We ran an optimally tuned hybrid with spin-orbit coupling on Ge1 O3 Sn1 in No. 148 and found that its calculated band gap is 3.94 eV.